Simulation summary

Nb2NaRbSe4 (space group P6_3/mmc, No. 194) | r2SCAN+rVV10 | total magnetic moment per atom 0.00 μ_B/atom
Bi3S4Cl (space group P2_1/m, No. 11) | an optimally tuned hybrid with spin-orbit coupling | calculated bandgap energy 1.75 eV
PdK2P2 (space group Cmcm, No. 63) | r2SCAN+rVV10 | E_form -0.62 eV per atom
ordered Ta0.5Nb0.5Ni3 (space group Pmm2, No. 25) | r2SCAN | G 87 GPa | Young's modulus E 233 GPa